DFT results

With LAK on r2SCAN geometries, we obtain for an O atom (neighbours In at 2.07 Å (which has 4 O), In at 2.11 Å (4 O), In at 2.29 Å (6 O); 3.65 Å from the defect) at an O vacancy (charge +1; the missing O was bonded to 1 In, 2 Ga and 1 Zn; nearest metals In at 2.0 Å, Ga at 2.0 Å, Zn at 2.5 Å, Ga at 2.5 Å and Ga at 3.5 Å) in a-InGaZnO (In:Ga:Zn = 3:2:1) (remark: not checked against measurements; a learned potential made the glass; this form is never the stable one in HSE06) a ¹⁷O isotropic hyperfine coupling constant of -30.1 MHz, an oxygen-17 principal hyperfine parameter A of smallest magnitude of -16.0 MHz, a ¹⁷O hyperfine tensor eigenvalue of second-largest magnitude of -16.3 MHz and a ¹⁷O hyperfine principal value (largest in magnitude) of -57.8 MHz.
With r2SCAN on r2SCAN+rVV10 geometries, we obtain for a surface Si atom (bonded to 4 Ni and Si, and to Si of the adsorbate; 0.1 Å above the adsorbate-free surface's top heavy atom) beside reacted SiHCl3 (split into Cl2HSi (on Ni and Si) and Cl (on Si)) on bare, unpassivated NiSi(010) (space group No. 62, Pnma setting, b shortest) (adsorbed at an areal density of 0.89/nm²) (remark: the thin slab distorts; the surface is metastable, as it has a lower form; other products may be lower) a Bader effective charge of silicon in the ground state of 0.47 e and a net Bader charge of the core-ionized silicon atom, core-hole charge included of -0.77 e.
With PBEsol ΔSCF on r2SCAN+rVV10 geometries, we obtain for a Si atom (bonded to 3 H and N; Si-N 1.78 Å) of intact adsorbed trisilylamine on Ru(0001)-p(2×2)-O (θ = 1/4, hcp sites) (adsorbed at an areal density of 0.99/nm²) (remark: its lab check passed, but had no case like this; at best metastable, as a reacted form is lower) a BE(Si 2p3/2) relative to the Fermi edge with single-line experimental calibration of 100.95 eV.
Calculations on the reaction Al(OCH3)2* + F* + CH3OH(g) → Al(OCH3)3* + HF(g) at a top Al atom (originally bonded to 3 O and 3 F) on F-terminated α-Al2O3(0001) (15.3 F/nm²) (surface unit cell of 1.37 nm²) with HSE06-D3(BJ)//r2SCAN+rVV10 (remark: not checked against measurements; a state may be metastable) yield a ligand uptake energy (negative = exothermic) of 0.40 eV.